Within DFT (r2SCAN), a MoNi$_{3}$(10$\bar{1}$0) slab (space group P6$_{3}$/mmc) (thickness t = 4.3 Å) is found to have a work function Φ of 4.82 eV.
Within DFT-LDA, a (0001) surface slab of MnIr$_{2}$Al$_{4}$ (roughly 13 angstroms thick, using the ordered phase's crystallographic axes, outermost aluminum atoms replaced by tin) is found to have a work function Φ of 4.62 eV.
Within optB88-vdW, an InAu$_{2}$Sb(11$\bar{2}$0) slab (space group R$\bar{3}$m) (thickness t = 10.4 Å) is found to have a work function Φ of 4.48 eV.
a Ti$_{3}$Mo$_{2}$(0001) slab (space group R$\bar{3}$m) (thickness t = 18.3 Å) was studied in DFT (r2SCAN), where its work function Φ equals 3.70 eV.